First-principles data

compound, space group, case, theory, remark, result
Nd₂(C₃H₂O₆)₃·6H₂O, R32, -, r2SCAN+rVV10, -, specific heat at constant volume at 298 K 0.801 J g⁻¹ K⁻¹
NaCdAs, Pnma, -, HSE06+SOC, -, thermoelectric power of the undoped crystal parallel to the a axis at 300 K -214 μV/K; thermoelectric power of the undoped crystal parallel to the a axis at 600 K -126 μV/K; thermoelectric power of the undoped crystal parallel to the a axis at 900 K -101 μV/K; Seebeck coefficient along b at zero doping and T = 300 K -213 μV/K; Seebeck coefficient along b at zero doping and T = 600 K -128 μV/K; Seebeck coefficient along b at zero doping and T = 900 K -104 μV/K
Mg3TiO2(BO3)2, Pmc21, electrons, r2SCAN+SOC, "The electrons are so heavy that they may hop rather than move in bands, which the calculation assumes", S at carrier concentration 1e+18 cm⁻³ and T = 300 K -705 μV/K; S at carrier concentration 1e+19 cm⁻³ and T = 300 K -506 μV/K; S at carrier concentration 1e+20 cm⁻³ and T = 300 K -308 μV/K; S at carrier concentration 1e+21 cm⁻³ and T = 300 K -111 μV/K
SrNiSn₃, I4mm, -, r2SCAN meta-GGA, -, lattice vibrational free energy at 50 K 21 meV atom⁻¹; lattice vibrational free energy at 100 K 15 meV atom⁻¹; lattice vibrational free energy at 200 K -12 meV atom⁻¹; lattice vibrational free energy at 298 K -50 meV atom⁻¹; lattice vibrational free energy at 600 K -210 meV atom⁻¹; lattice vibrational free energy at 1000 K -483 meV atom⁻¹
GaOCl, Pmmn, at 300 K, r2SCAN+rVV10, -, ω at 50% κph accumulation (100 nm grains) 83 cm⁻¹; ω at 90% κph accumulation (100 nm grains) 269 cm⁻¹
NaSr₂IO₆, P2₁/c, at 600 K, r2SCAN meta-GGA, -, ω at 50% κph accumulation (100 nm grains) 52 cm⁻¹; ω at 90% κph accumulation (100 nm grains) 239 cm⁻¹
ZnO, -, holes, PBEsol on HSE06 bands+SOC, -, maximum phonon energy 71 meV
LaAlGe, I41md, electrons, r2SCAN+SOC, "The undoped crystal's own electrons and holes change the coefficient by 10 μV/K or more up to 10²⁰ per cm³ at 300 K, up to 10²¹ at 600 K and up to 10²¹ at 900 K, and the second set's often at heavier doping and lower temperature too. Those values, of which some even have their sign reversed, hang on the overlap, and on giving electrons and holes the same relaxation time. r2SCAN can close a real gap. HSE06 gives these bands no gap", S at carrier concentration 1e+18 cm⁻³ and T = 300 K -8 μV/K; S at carrier concentration 1e+19 cm⁻³ and T = 300 K -10 μV/K; S at carrier concentration 1e+20 cm⁻³ and T = 300 K -30 μV/K; S at carrier concentration 1e+21 cm⁻³ and T = 300 K -48 μV/K
TbCl₂F, C2/c, -, r2SCAN meta-GGA, -, hole Fröhlich coupling constant 6.62; average ħω_LO 34 meV
Sc₂S₃, C2/m, holes, r2SCAN+SOC, -, S at carrier concentration 1e+18 cm⁻³ and T = 600 K 618 μV/K; S at carrier concentration 1e+19 cm⁻³ and T = 600 K 421 μV/K; S at carrier concentration 1e+20 cm⁻³ and T = 600 K 236 μV/K; S at carrier concentration 1e+21 cm⁻³ and T = 600 K 96 μV/K
LiMnVF6, P321, -, r2SCAN+U, -, average vibrational frequency of the lithium atoms 356 cm⁻¹; average vibrational frequency of the manganese atoms 196 cm⁻¹; average vibrational frequency of the vanadium atoms 320 cm⁻¹; average vibrational frequency of the fluorine atoms 288 cm⁻¹
Tl2CrO4, C2/m, -, r2SCAN meta-GGA, -, nearest-neighbour Cr–O distance 1.64 Å; nearest-neighbour Tl–O distance 2.64 Å
AgCuIn₂S₄, I4̄2m, -, r2SCAN meta-GGA, -, low-frequency dielectric constant 12
CaCu₂O₄, Pmna, -, HSE06 hybrid DFT, -, ion-clamped dielectric constant 5.29; index of refraction 2.30; optical anisotropy Δn 0.622; normal-incidence reflectance below the band gap 0.155; electronic contribution to the polarizability 12.0 Å³ per formula unit
Ti9O17, P-1, -, r2SCAN+U, -, formation enthalpy -3.3 eV atom⁻¹
YScWO₆, P3̄1c, holes, r2SCAN+SOC, -, S at carrier concentration 1e+18 cm⁻³ and T = 300 K 796 μV/K; S at carrier concentration 1e+19 cm⁻³ and T = 300 K 597 μV/K; S at carrier concentration 1e+20 cm⁻³ and T = 300 K 399 μV/K; S at carrier concentration 1e+21 cm⁻³ and T = 300 K 206 μV/K
CuGaTeSe, Cc, -, r2SCAN+rVV10 and r2SCAN, -, frequency of the strongest IR mode 233 cm⁻¹; absolute infrared intensity of the most intense band 172 km/mol; infrared intensity sum 543 km/mol; highest polar LO phonon frequency 251 cm⁻¹
Ba₃Mg₂Cu₂Sb₄, P3̄m1, -, r2SCAN+rVV10, -, specific heat at constant volume at 298 K 0.247 J g⁻¹ K⁻¹
La₂MgSnO₆, R3̄, holes, r2SCAN+SOC, -, S at carrier concentration 1e+18 cm⁻³ and T = 300 K 764 μV/K; S at carrier concentration 1e+19 cm⁻³ and T = 300 K 565 μV/K; S at carrier concentration 1e+20 cm⁻³ and T = 300 K 368 μV/K; S at carrier concentration 1e+21 cm⁻³ and T = 300 K 173 μV/K
AsOF, P2₁, -, r2SCAN+rVV10 and r2SCAN, -, maximum longitudinal piezoelectric stress coefficient 0.54 C m⁻²; longitudinal d_max 15.8 pC/N; largest shear component of the piezoelectric strain tensor 24.0 pC/N; magnitude of dh 15.4 pC/N; longitudinal piezoelectric g constant maximised over direction 236 mV m/N; largest squared electromechanical coupling coefficient for thickness vibration 8.9 %
Zr₄GaN₂, Cmcm, -, r2SCAN meta-GGA, -, (1/ρ)(dρ/dT) at 300 K 0.40 % per K; electrical resistivity at 77 K 4.5 μΩ cm; lowest 8 nm nanowire resistivity among the three axes at 300 K 28 μΩ cm; current-weighted MFP at 300 K 6.2 nm; Drude scattering time τ at 300 K 12 fs; electronic thermal conductivity from the Wiedemann–Franz law at 300 K 19 W/m·K
cristobalite-like GeSe₂, I4̄2d, holes, r2SCAN+SOC, -, S at carrier concentration 1e+18 cm⁻³ and T = 600 K 657 μV/K; S at carrier concentration 1e+19 cm⁻³ and T = 600 K 462 μV/K; S at carrier concentration 1e+20 cm⁻³ and T = 600 K 286 μV/K; S at carrier concentration 1e+21 cm⁻³ and T = 600 K 156 μV/K
ZnInMoO₄, Imma, -, r2SCAN+U, -, lattice vibrational free energy at 50 K 62 meV atom⁻¹; lattice vibrational free energy at 100 K 61 meV atom⁻¹; lattice vibrational free energy at 200 K 52 meV atom⁻¹; lattice vibrational free energy at 298 K 35 meV atom⁻¹; lattice vibrational free energy at 600 K -53 meV atom⁻¹; lattice vibrational free energy at 1000 K -226 meV atom⁻¹
Y₃MnO₇, C222₁, -, HSE06 hybrid DFT, -, ion-clamped dielectric constant 5.13; index of refraction 2.27; optical anisotropy Δn 0.265; normal-incidence reflectance below the band gap 0.150; electronic contribution to the polarizability 19.2 Å³ per formula unit